Simulation summary

Formula	Space group	Case	Theory	Remark	Result
ZrSnS2Se2	P2/m	As substituting for Se, 1 in 8	PET-OMat-S (machine-learned potential)	doubtful: it includes the strain energy of another functional's geometry	substitution energy 1.64 eV
Si3CGe2	P3m1	(11-20) surface, film 3.6 angstroms in thickness	AM05	-	electron affinity χ 4.25 eV